Calculated properties

At the DFT (r2SCAN) level, SrZn(OH)4·H2O (P-1) shows a centre of the most intense infrared absorption band of 2904 cm-1, an integrated molar absorption coefficient of the strongest IR band of 2872 km/mol, a total infrared absorption intensity of 8541 km/mol and a highest polar LO phonon frequency of 3800 cm-1.
According to DFT (r2SCAN), sodium orthothioborate (C2/c) has a centre of the most intense infrared absorption band of 797 cm-1, an integrated molar absorption coefficient of the strongest IR band of 746 km/mol, a total infrared absorption intensity of 2283 km/mol and a highest polar LO phonon frequency of 842 cm-1.
According to DFT (r2SCAN), Y2SrS4 (Pnma) has a centre of the most intense infrared absorption band of 200 cm-1, an integrated molar absorption coefficient of the strongest IR band of 1240 km/mol, a total infrared absorption intensity of 3602 km/mol and a highest polar LO phonon frequency of 364 cm-1.
According to r²SCAN+rVV10 and r²SCAN, Sr3SiO (Imma) has a centre of the most intense infrared absorption band of 137 cm-1, an integrated molar absorption coefficient of the strongest IR band of 803 km/mol, a total infrared absorption intensity of 3939 km/mol and a highest polar LO phonon frequency of 363 cm-1.
At the DFT (r2SCAN) level, Ba2CN2F2 (P-3m1) shows a centre of the most intense infrared absorption band of 2084 cm-1, an integrated molar absorption coefficient of the strongest IR band of 2285 km/mol, a total infrared absorption intensity of 3777 km/mol and a highest polar LO phonon frequency of 2149 cm-1.
At the DFT (r2SCAN) level, AlLa3O6 (Cmc21) shows a centre of the most intense infrared absorption band of 200 cm-1, an integrated molar absorption coefficient of the strongest IR band of 687 km/mol, a total infrared absorption intensity of 8387 km/mol and a highest polar LO phonon frequency of 758 cm-1.
At the DFT (r2SCAN) level, Be2Na2Si3O9 (Pnma) shows a centre of the most intense infrared absorption band of 1005 cm-1, an integrated molar absorption coefficient of the strongest IR band of 915 km/mol, a total infrared absorption intensity of 10724 km/mol and a highest polar LO phonon frequency of 1163 cm-1.
According to DFT (r2SCAN), strontium gallate (P21/c) has a centre of the most intense infrared absorption band of 618 cm-1, an integrated molar absorption coefficient of the strongest IR band of 281 km/mol, a total infrared absorption intensity of 3729 km/mol and a highest polar LO phonon frequency of 804 cm-1.
According to DFT (r2SCAN), AgPN2 (I-42d) has a centre of the most intense infrared absorption band of 1006 cm-1, an integrated molar absorption coefficient of the strongest IR band of 2023 km/mol, a total infrared absorption intensity of 5555 km/mol and a highest polar LO phonon frequency of 1131 cm-1.
At the r²SCAN and HSE06 level, Li3CeBi2 (P-3m1) shows a centre of the most intense infrared absorption band of 183 cm-1, an integrated molar absorption coefficient of the strongest IR band of 1018 km/mol, a total infrared absorption intensity of 2270 km/mol and a highest polar LO phonon frequency of 353 cm-1.
According to DFT (r2SCAN), ScCuAs2O7 (C2) has a centre of the most intense infrared absorption band of 792 cm-1, an integrated molar absorption coefficient of the strongest IR band of 1513 km/mol, a total infrared absorption intensity of 8379 km/mol and a highest polar LO phonon frequency of 987 cm-1.
According to DFT (r2SCAN), NaHF2 (R-3m) has a centre of the most intense infrared absorption band of 1425 cm-1, an integrated molar absorption coefficient of the strongest IR band of 4020 km/mol, a total infrared absorption intensity of 4664 km/mol and a highest polar LO phonon frequency of 2123 cm-1.
According to r²SCAN and HSE06, Au2AgO4 (I41/a) has a centre of the most intense infrared absorption band of 613 cm-1, an integrated molar absorption coefficient of the strongest IR band of 1070 km/mol, a total infrared absorption intensity of 2647 km/mol and a highest polar LO phonon frequency of 672 cm-1.
According to DFT (r2SCAN), BaTiV2O8 (P-3m1) has a centre of the most intense infrared absorption band of 715 cm-1, an integrated molar absorption coefficient of the strongest IR band of 9635 km/mol, a total infrared absorption intensity of 21640 km/mol and a highest polar LO phonon frequency of 985 cm-1.
At the DFT (r2SCAN) level, K2NiF4-type Ca2SiO4 (I4/mmm) shows a centre of the most intense infrared absorption band of 442 cm-1, an integrated molar absorption coefficient of the strongest IR band of 2254 km/mol, a total infrared absorption intensity of 6212 km/mol and a highest polar LO phonon frequency of 835 cm-1.
According to DFT (r2SCAN), Sr2ZnB2O6 (C2/m) has a centre of the most intense infrared absorption band of 1265 cm-1, an integrated molar absorption coefficient of the strongest IR band of 2499 km/mol, a total infrared absorption intensity of 7745 km/mol and a highest polar LO phonon frequency of 1387 cm-1.